r2SCAN-L predicts that Li2O (Fm-3m) (+2.4% biaxial strain in the (110) plane, other dimensions held) (remark: doubtful: the result may have an error that comes from the set-up or the analysis) has a mean in-plane stress, positive in tension of 5.042 GPa.
GGA-PBEsol predicts that In4N2PSb (P3m1) (-1% biaxial strain in the (0001) plane) has a mean in-plane stress, positive in tension of -1.159 GPa.
optB86b-vdW predicts that Sb2S2Se (R-3m) (-1.5% biaxial strain in the (0001) plane) has a mean in-plane stress, positive in tension of -1.529 GPa.
r²SCAN predicts that In2GaTe3 (P-3m1) (-1% biaxial strain in the (0001) plane) has a mean in-plane stress, positive in tension of -0.711 GPa.
r2SCAN+SOC gives WSe3 (Pm-3m) (+2.4% biaxial strain in the (001) plane) a mean in-plane stress, positive in tension of 3.714 GPa.
rigid-ion Morse (force field) gives SiGeO4 (Cc) (+0.8% biaxial strain in the (001) plane) (remark: doubtful) a mean in-plane stress, positive in tension of 1.756 GPa.